Simulation summary

Formula; Symmetry; Case; Theory; Remark; Result
clean rutile SnO2(110) slab; -; ordered monolayer of the phosphonic acid C11H23O3P (R-PO(OH)2 → RPO3H* + H*, R = undec-10-enyl, H* on a surface anion), grafting density 2.33 molecules/nm², 1 per simulation cell; BEEF-vdW on rev-vdW-DF2 geometries; "this kind of calculation missed its lab check; sensitive to the slab's thickness; such changes were mostly too negative; protons moved, so the layer isn't quite the equation's product"; change in work function after coating, taken as the vacuum-level step with band bending neglected -1.05 eV
4H-SiC; -; Al_Si-Al_Si pair, 4H, charge state 0, total spin 1, on two cubic (k) Si sites, close to Cs symmetry; r2SCAN on HSE06 geometries; "such values missed their lab check; the ground state is unsure; probably depends on the cell's size; not corrected for spin contamination; values under 150 MHz may be the supercell's"; "DSS 1285 MHz; spin-spin ZFS parameter abs(ESS) 82 MHz"
AlSb (F-43m) with C replacing 3.12% of the Al atoms (5.4×10²⁰ cm⁻³); -; regular array of uncharged dopant atoms, r2SCAN+rVV10-optimized cell of the undoped host, spin-orbit effects omitted; TASK on r2SCAN geometries; not checked against measurements; "calculated average position of the spin-minority impurity-derived gap band with respect to the valence band top 1.08 eV; calculated bottom of the in-gap minority-spin impurity band, measured from the valence band maximum 0.75 eV; calculated energy above Ev of the top of the minority-spin impurity band in the band gap 1.16 eV; occupancy of the minority-spin in-gap impurity band 8 %; percentage carbon character of the dopant-induced in-gap band in the minority spin channel 17 %; contribution of the atoms neighboring C to the minority-spin in-gap impurity band 50 %"
amorphous InGaZnO_x (In/Ga/Zn molar ratio 3/1/1); -; "O atom (neighbours Ga at 1.84 Å (which has 4 O), In at 2.12 Å (5 O), In at 2.13 Å (6 O), In at 2.47 Å (6 O); 2.4 Å from the defect) at an O vacancy holding one H (charge +1; as H on metal; the missing O was bonded to 3 In; nearest metals In at 2.0 Å, In at 2.1 Å, In at 2.3 Å, Zn at 2.8 Å and Ga at 3.3 Å)"; r2SCAN ΔSCF; "not checked against measurements; a learned potential made the glass; includes a lasting rearrangement of the glass; without the cell's charged background, about 0.2 eV higher per unit of positive charge"; oxygen 1s core-level binding energy minus its mean value in the film without defects 0.46 eV
amorphous InZnO_x (In/Zn = 1/2); -; In atom (bonded to 5 O at 2.07 to 2.25 Å), no defects, quench #6; LAK on r2SCAN geometries; "such values missed their lab check, which had only other elements; a learned potential made the glass"; ¹¹⁵In NQCC (C_Q) -236 MHz
PtAl2; Fm-3m, #225; vacancy-mediated migration of Ca, substitutional on the Al site, paired with V_Al; r²SCAN; this method missed its lab check; activation energy of diffusion at a fixed vacancy concentration 0.37 eV
Si dangling bond back-bonded to three Si atoms near the HfO2/Si(001) interface; -; 0.6 Å into the Si from interface 1, the upper (001) face of Si against HfO2, total charge 0, reaction: Si-F + H2O → Si-OH + HF; RPBE; "one path at one site in one model; the bonds that change differ from those named; an end point may not be fully relaxed; the path dips below its end; not checked against measurements"; E_final − [E(isolated neutral passivated site) + E(H2O, gas)] 1.11 eV
Al(N(CH3)2)2(iPr-amd) adsorbed on Al-terminated Ni2Al3(10-11); -; iPr-amd: N,N'-diisopropylacetamidinate; RPBE//rev-vdW-DF2; the same calculation in rev-vdW-DF2 missed its lab check; "adsorption energy, with more negative values meaning stronger binding -0.23 eV; formation energy relative to Al(s), CH4(g), NH3(g) and H2(g) 11.49 eV"
zircon-type ZrSiO4; -; La_Zr-H_i pair, charge 0, C1 symmetry, local vibrational mode: the highest of 4, mainly a stretch of O-H; PBEsol at r2SCAN's lattice; rough, as the stretch pulls hard on its neighbours; harmonic mode frequency ω (96-site supercell, Brillouin zone sampled at one point) 2774 cm⁻¹
Ta2N; P-31m, #162; Ga_Ta center; optB86b-vdW on r2SCAN geometries; not checked against measurements; Ga impurity formation energy, referenced to bulk Ga and bulk Ta 2.46 eV
intermediate in the gas-phase ligand metathesis ScBr3 + BCl3 → ScBr2Cl + BBrCl2; -; singlet, with both the reactant and the product bonds; PW6B95-D3(BJ)//ωB97X-D3(BJ); not checked against measurements; enthalpy at 298 K with respect to the infinitely separated reactants -55.2 kJ/mol
cubic SrTiO3; -; Se_O center, Δμi = 0 for all elements, relative to the elemental phases; r2SCAN with HSE06 band edges; not checked against measurements; "ΔHf (EF = E_VBM + Eg/2) 6.06 eV; ground-state defect charge for EF − EV = Eg/2 0.00 e"
Pd2In; Pnma; (110) top surface, current in that plane and perpendicular to [1-10], single crystal with fully diffuse surfaces; r2SCAN + a Boltzmann size-effect model; "not checked against measurements; its bulk resistivity comes from a calculation that missed its lab check"; "resistivity of a 5 nm wide square wire at 295 K 19.9 μΩ·cm; resistivity of a 10 nm wide square wire at 295 K 13.6 μΩ·cm; resistivity of a 20 nm wide square wire at 295 K 10.3 μΩ·cm"
splitting of adsorbed MoBr3 into adsorbed MoBr2 and one bromine adatom on the silicon-terminated (10-11) plane of hexagonal MoSi2; -; -; r2SCAN+rVV10//rev-vdW-DF2; "the same calculation in rev-vdW-DF2 missed its lab check; the surface itself rearranges"; forward activation barrier from the adsorbed reactant 0.39 eV
reaction H2* + Cl* → HCl* + H* on Si-terminated NiSi2(111) precovered with 9.5 Cl per nm²; -; slab area 1.15 × 10⁻¹⁴ cm² per cell; r2SCAN+rVV10//rev-vdW-DF2; "the same calculation in rev-vdW-DF2 missed its lab check on clean surfaces' barriers; the barrier may be too high, as the path starts above the reactants' lowest state; the surface itself rearranges; the layer rearranges into a higher form than its reference, and a lower one may exist; DFT didn't follow the whole path"; TS energy shift, covered minus clean surface, gas-referenced 1.89 eV
cleavage of the Hf–O bond of Hf(OSiH3)2(OH)–OSiH3, a molecular model of hafnium silicate, by H2O2 in aqueous solution with retention of the O–O linkage; -; 1 M etchant, 3 more waters treated explicitly, bond from the metal to the incoming group forms first; ωB97M-V/SMD//B3LYP-D4; "this method missed its lab check; includes the metal's uptake of water; the metal may hold too few waters; forms with a further bridge, which can be much lower, were left out"; "ΔEel(separated reactants → reactant complex) -114.2 kJ/mol; ΔEel(separated reactants → TS1, Hf–O formation + H transfer) -69.7 kJ/mol; ΔE_elec(separated reactants → IM1, bond unbroken, new metal-bound group other than H2O) -130.6 kJ/mol; ΔE(TS2, 2 H transfers) relative to separated reactants -87.3 kJ/mol; electronic energy change from separated reactants to the second intermediate, in which the metal has gained a ligand other than water and the bond is still intact -100.9 kJ/mol; ΔEel of the Hf–O bond-breaking transition state TS3 vs. separated reactants -65.9 kJ/mol"
anosovite-type Ta3N5; -; K_Ta center, 8f site, 6-fold N coordination, ⟨d⟩ = 2.09 Å; r²SCAN; -; "minimum K–N interatomic distance in charge state +4 2.53 angstrom; K dopant offset from the lattice site at q = +4 1.65 angstrom; minimum K–N interatomic distance in charge state +3 2.43 angstrom; K dopant offset from the lattice site at q = +3 2.20 angstrom; minimum K–N interatomic distance in charge state +2 2.43 angstrom; K dopant offset from the lattice site at q = +2 2.16 angstrom"
Ni adatom adsorbed above the outer S atomic plane of free-standing monolayer Janus 2H-MoSSe; -; -; dielectric-dependent range-separated hybrid r2SCAN; -; "charge state with the lowest formation energy at midgap EF 0.00 e; most positive stable charge state 1 e; most negative thermodynamically stable charge 0.00 e"
silanol-terminated SiO2 (α-cristobalite, (101) face) with 4.9 single ≡Si–OH sites per nm²; -; "C atom (in a molecule with no bond to the surface; bonded to O and 2 C; one of 4 alike) of intact adsorbed Ni(acac)2, 0.61 nm⁻² coverage"; r2SCAN on r2SCAN+rVV10 geometries; less sure, as electrons probably drifted into a level that the hole pulls down; "Bader charge of C with the core hole (hole charge included) -0.38 e; adsorbate Bader electron gain in the core-hole state (overstates charge transfer) 0.08"
Sr5Ti4O13:Pb (Ruddlesden-Popper structure, 1 Pb in place of Sr per 2 f.u.); -; stress-free, space group P1, the ideal Ruddlesden-Popper cell's axes a ≤ b, single domain at 0 K and fixed strain; r2SCAN+rVV10 with PBEsol's Born charges and ε∞; "this method missed its lab check; a very soft mode makes the permittivity uncertain along one axis; functionals disagree over twofold along one direction; the cell is polar, so this may be a frozen ferroelectric's response"; "mean static relative permittivity 351; static k-value in the a direction 560; total (electronic + ionic) dielectric constant along b 419; static dielectric constant along c 75.1"
Ru; P63/mmc, #194; randomly placed Ge atoms on Ru sites, N_defects/N_sites = 3.1/100; r2SCAN on PBEsol geometries; -; "approximate Ru share of the projected DOS at the Fermi level 100 %; approximate Ge share of the projected DOS at the Fermi level 0.0 %"
polar Pca2₁ phase of Hf0.5Zr0.5O2 with 6.25 cat.% Mg and 6.25 cat.% W; -; zero external stress, one Hf14Zr14Mg2W2O64 SQS supercell, one domain, index 1 for the long axis and 3 for the polar axis, pointing along P relative to fluorite; HSE; not checked against measurements; "e33 -1.57 C/m2; e31 -2.76 C/m2; e32 -1.70 C/m2; e15 -0.46 C/m2; e24 0.55 C/m2"
polar orthorhombic (Pca21) Hf0.5Zr0.5O2 with Sr on 3.12% of the cation sites and compensating vacancies on 1.56% of the O sites; -; epitaxially strained to the (111) plane of the polar phase at 0% biaxial strain, in its own lowest-energy orientation, single Zr16Hf15SrO63 SQS; r2SCAN+rVV10; -; "cell volume normalized per cation site 33.76 Å3; (σxx + σyy)/2 with z along the plane normal, tensile positive 0.0 GPa"
zinc-blende InP; F-43m, #216; Se_P-V_In pair, charge -1, spin 1/2, about Cs symmetry, nucleus: P with 4 In at 2.56 to 2.58 Å, 4.06 Å from the atom with the most spin, mean of 2 alike; HSE; -; "site spin magnetisation (Voronoi-cell integration) 0.042 electrons; s-projected spin magnetization within the atom's PAW sphere 0.002 electrons; integrated p spin density inside the atomic PAW sphere 0.024 electrons"
amorphous Ga-Zn oxide (Ga:Zn = 1:5); -; 60 Zn atoms, defect-free, quenched sample 5; r2SCAN with semicore states; "such values missed their lab check; a learned potential made the glass"; "mean absolute ⁶⁷Zn quadrupolar coupling constant C_Q over all sites 24.0 MHz; mean absolute ⁶⁷Zn quadrupolar coupling constant C_Q over the 52 sites coordinated by 4 O atoms 23.5 MHz; mean absolute ⁶⁷Zn quadrupolar coupling constant C_Q over the 6 sites coordinated by 5 O atoms 19.5 MHz"
monoclinic ZrO2; P21/c, #14; Ga_Zr-F_i pair, ground-state configuration in each charge state; r²SCAN; not checked against measurements; "defect relaxation volume for q = 0 5.9 Å3; strain derivative of the formation energy in charge state 0 under tensile biaxial strain in the (001) plane 166 meV/%; strain coefficient of the formation energy for uniaxial stress along [100], tension positive, charge state q = 0 -32 meV/%"
bare Co(0001) substrate; -; ordered monolayer of the thiol C6H5F9S (R-SH → RS* + ½ H2, R = 1H,1H,2H,2H-perfluorohexyl), grafting density 2.72 molecules/nm², 1 per simulation cell; optB88-vdW on rev-vdW-DF2 geometries; "this kind of calculation missed its lab check; such changes were mostly too negative; noisy by about 0.05 eV"; Φ_coated − Φ_uncoated -0.80 eV
amorphous InGaZnO_x (In/Ga/Zn molar ratio 3/2/1); -; "O atom (bonded to 2 In, 1 Ga and 1 Zn; 2.86 Å from the defect) at an O vacancy (charge +2; the missing O was bonded to 2 In, 1 Ga and 1 Zn; nearest metals In at 2.4 Å, In at 2.5 Å, Ga at 2.6 Å, Zn at 2.9 Å and Zn at 3.0 Å)"; LAK on r2SCAN geometries; "such values missed their lab check; a learned potential made the glass"; ¹⁷O C_Q -2.09 MHz
outward O diffusion at the C49-TiSi2(021) surface with Si termination; -; axes a < c < b, 1.2 O atoms/nm², from its most stable site 2.37 to 4.73 Å deep to that up to 2.37 Å deep; RPBE on rescaled rev-vdW-DF2 geometries; "not checked against measurements; the real surface would probably be partly covered by its own adatoms"; overall activation barrier Ea (not ZPE-corrected) 0.39 eV
W in place of one Si atom in the top plane of the Si/Ti-terminated TiSi(210) surface; -; axes b < c < a; r2SCAN+rVV10 on rescaled rev-vdW-DF2 geometries; the same calculation in rev-vdW-DF2 missed its lab check on pure metals; "W_Si defect formation energy with chemical potentials from solid W and solid Si 3.78 eV; segregation energy ΔE_seg referenced to a like site 5.0 Å beneath the surface (negative values favour this site) 0.37 eV"
bare β-Si3N4(0001); -; band of the symmetric Si-C stretch of CH3 bonded to Si (one mode per cell) at the reacting site after the step SiMe3(NMe2) → SiMe3* + NMe2*, 1.5 nm² cell; rev-vdW-DF2; the product may have lower forms; ⟨d⟩ of the stretching bonds 1.878 angstrom
monoclinic HfO2; P21/c, #14; Y_Hf-Cu_i pair, charge +1, spin 1/2, about C1 symmetry, nucleus: Cu with 4 O at 1.90 to 1.92 Å and 2 Hf at 2.55 Å, part of the defect and with the most spin; DD-PBE0 on HSE06 geometries; -; site spin magnetisation (Voronoi-cell integration) 0.620 electrons